{"formula": "PbGeCSi", "sg": "R3m", "case": "(11-20) surface, 3.8 Å film", "xc": "LDA", "E_vac − E_VBM [eV]": 4.93}
{"formula": "ZrO2", "case": "film, in (001) orientation,, approximately 8 Å thick", "xc": "PBE", "E_vac − E_VBM [eV]": 5.16}
{"formula": "Al5P4As", "sg": "R3m", "case": "(11-20) surface, 7.8 Å film", "xc": "LDA", "E_vac − E_VBM [eV]": 5.77}
{"formula": "Ag3PS4", "sg": "Pmn21", "case": "(100) face, t_film = 3.8 Å", "xc": "PBE", "E_vac − E_VBM [eV]": 5.25}
{"formula": "WSSe", "sg": "P-3m1", "case": "ultrathin sheet, 5L", "xc": "PBE", "remark": "doubtful", "E_vac − E_VBM [eV]": 4.35}
{"formula": "GeSiN2O", "sg": "P21", "case": "(001) surface, 9.6 Å film", "xc": "PBEsol", "E_vac − E_VBM [eV]": 6.52}
{"formula": "alpha-cristobalite GeO2", "sg": "P41212", "case": "(001) surface, 5.5 Å film", "xc": "PW91", "E_vac − E_VBM [eV]": 8.18}
{"formula": "HfSSe", "case": "ultrathin sheet", "xc": "LDA", "E_vac − E_VBM [eV]": 5.83}
{"formula": "Zn3S2Se", "sg": "P3m1", "case": "(11-20) surface, 5.8 Å film", "xc": "PBE0@PBE", "E_vac − E_VBM [eV]": 7.03}
{"formula": "double perovskite Cs2NaInCl6", "case": "(110) face, t_film = 14.8 Å", "xc": "PBEsol+D3", "E_vac − E_VBM [eV]": 6.68}
{"formula": "BiSbSeTe2", "sg": "Pm", "case": "ultrathin sheet, 1-layer", "xc": "LDA", "remark": "doubtful", "E_vac − E_VBM [eV]": 5.27}
{"formula": "baddeleyite-type TaNO", "case": "(010) face, t_film = 10.1 Å", "xc": "r2SCAN", "E_vac − E_VBM [eV]": 3.26}